Computed values

P jump along the Si(1+)-O-Si(2+) bridge at a roughened Si(001)/SiO2 interface (across 19: 146° Si-O-Si angle) | HSE06 | defect formation energy E_form, taking the atom in crystalline silicon as the reference: 2.50 eV | reaction energy ΔE for the diffusion step: 0.540 eV | diffusion barrier: 0.58 eV
Ga for Si in the film (site 4, with 6 Ti and 2 Si as neighbours) at a contact of amorphous Ti0.50Si0.50 on Si, sample 15 | r2SCAN | change in volume relative to the undoped structure: 2.01 Å³ | post-dopant-removal residual energy: 0.0016 eV | magnitude of the residual volume change ΔV_res after dopant removal: 0.061 Å³
As-doped a-Ti0.50Si0.50/Si contact (sample 6, dopant on Si site 13 in the film, coordination 6 Ti + 2 Si) | r2SCAN (VASP, unrelaxed, k points: 4) | segregation energy relative to the bulk: -0.68 eV | change in n-type Schottky barrier height: -0.016 eV
As-on-Ge defect in atomic layer 4 (site 3, next to 1 Ge and 3 Si atoms) of the Si0.5Ge0.5/amorphous Ti0.50(Si,Ge)0.50 junction, sample 6 | r2SCAN (VASP, relaxed) | segregation energy relative to the bulk: -0.52 eV | change in n-type Schottky barrier height: -0.570 eV | change in volume relative to the undoped structure: 0.867 Å³
P migration along Ge-O-Si³⁺ with Ge substituting for Si³⁺ at the Si(111)/SiO2 interface (model A, across site 36, Si-O-Si angle 152°) | HSE06 | defect formation energy E_form, taking the atom in crystalline silicon as the reference: 2.31 eV | reaction energy ΔE for the diffusion step: 0.840 eV | diffusion barrier: 1.31 eV
oxygen on a monolayer of Ti on Ir on Pd(111) at +1.4% strain | the mean of r2SCAN and BEEF-vdW | adsorption energy of oxygen at a coverage of 1/4 ML: -6.67 eV | energy change on swapping the surface and subsurface layers under oxygen: 1.2 eV per atom
Si migration along the Si⁰–Si²⁺–O path at a rough Si(001)/SiO2 interface (entry 30, Si–Si bond length 2.35 Å, Si–O–Si bond angle 144°) | r2SCAN (VASP, relaxed, arrangements: 3) | defect formation energy E_form, taking the atom in crystalline silicon as the reference: 4.22 eV
oxygen on a monolayer of Ag on Au on Ag(111) | BEEF-vdW (VASP, free layers: 2, k points: 12, layers: 4) | adsorption energy of oxygen at a coverage of 1/4 ML: -0.34 eV
substitutional aluminum impurity at the a-Ti0.50(Si,Ge)0.50-on-Si0.5Ge0.5 contact (sample 3, atomic plane 4, Si site 1, first shell of 1 Ge and 3 Si) | HSE06+SOC | segregation energy relative to the bulk: -0.23 eV | change in n-type Schottky barrier height: 0.624 eV
sample 1 of the junction between amorphous Ti0.50Si0.50 and the underlying Si with one P atom in an interstice of the film (site 2, coordination shell of 1 Ti and 4 Si) | HSE06+SOC | segregation energy relative to the bulk: -0.77 eV | change in n-type Schottky barrier height: 0.110 eV
Ga for Si in plane 3 (site 1, with 3 Ge and 1 Si as neighbours) at a contact of amorphous Ti0.50(Si,Ge)0.50 on Si0.5Ge0.5, sample 4 | r2SCAN | change in volume relative to the undoped structure: -1.43 Å³ | post-dopant-removal residual energy: 0.00063 eV | magnitude of the residual volume change ΔV_res after dopant removal: 0.52 Å³
oxygen on Os(0001), after 100 L of O2 at 300 K | the mean of r2SCAN and BEEF-vdW | differential O adsorption energy at the final coverage: -1.77 eV | average oxygen chemisorption energy: -2.19 eV
Σ = 5 (210) grain boundary in iridium with a substitutional Cl solute occupying the roomy site | r2SCAN (our DFT code, on a learned potential's structure, grain ang: 14, mesh ang: 24, relaxed ang: 10) | segregation energy normalised per defect: -2.31 eV
2-fold supercell of the Σ11(113) copper grain boundary with one atom removed from the small-volume site | PET-MAD (a learned potential) | segregation energy normalised per defect: -0.00536 eV | grain boundary energy (GBE): 1.24 J/m2 | grain boundary expansion: 0.535 angstrom
chemisorbed O on 1 ML Mo/Au(111) | BEEF-vdW (VASP, free layers: 2, k points: 12, layers: 4) | adsorption energy of oxygen at a coverage of 1/4 ML: -4.58 eV | adsorption energy E_ads of the O added between 1/4 and 1/2 ML: -4.46 eV
sample 3 of the interface between amorphous Ti0.33(Si,Ge)0.67 and the underlying Si0.5Ge0.5 with P-for-Ge substitution in the film (site 5, adjacent to 3 Ti and 2 Si) | r2SCAN (VASP, relaxed, k points: 4) | segregation energy relative to the bulk: -1.32 eV | change in n-type Schottky barrier height: 0.05 eV | change in volume relative to the undoped structure: -2.81 Å³
oxygen on a monolayer of Pt on Ru(0001), after 1 L of O2 at 700 K | r2SCAN (VASP) | differential O adsorption energy at the final coverage: -0.43 eV | average oxygen chemisorption energy: -0.37 eV
Σ27(552) grain boundary in Mo, second form, with its roomy atom taken out | PET-MAD (a learned potential) | segregation energy normalised per defect: -0.0808 eV | grain boundary energy (GBE): 3.216 J/m2 | grain boundary expansion: 0.652 angstrom
Sb for Ge in plane 4 (site 1, with 4 Ge as neighbours) at a contact of amorphous Ti0.50Ge0.50 on Ge, sample 1 | HSE06+SOC | segregation energy relative to the bulk: -0.44 eV | change in n-type Schottky barrier height: -0.628 eV
In_Si at the a-Ti0.62Si0.38/Si contact (plane 3, site 4, 4 Si neighbours, sample 2) | a tunnelling model on HSE06+SOC | log10 of the specific contact resistivity in Ω·cm²: -8.91
atomic oxygen on an Al monolayer on W/Al(111) | the mean of r2SCAN and BEEF-vdW | adsorption energy of oxygen at a coverage of 1/4 ML: -4.20 eV | adsorption energy E_ads of the O added between 1/4 and 1/2 ML: -4.48 eV | differential O adsorption energy from 1/2 to 1 ML: -5.24 eV | energy change on swapping the surface and subsurface layers under oxygen: 1.0 eV per atom
Si⁰ → Si²⁺ → O hop of S in Si(001)/SiO2 interface model B (entry 55, d_Si-Si = 2.36 Å, θ_Si-O-Si = 153°, strain ε = -1.5%) | r2SCAN (VASP, on a learned potential's structure, cutoff ev: 600, mesh: 3) | diffusion barrier: 3.17 eV
a Σ13(510) grain boundary in Mo with O in hole 1 | r2SCAN | grain boundary expansion: 0.315 angstrom | grain boundary specific resistivity: 0.911 fΩ m²
Mg migration along the O–Sn–O pathway (Sn substituted for Si⁴⁺) at the Si(110)/SiO2 interface (model B, around site 23, Si–O–Si angles of 139° and 128°) | HSE06 (CP2K, on relaxed structures) | defect formation energy E_form, taking the atom in crystalline silicon as the reference: -5.92 eV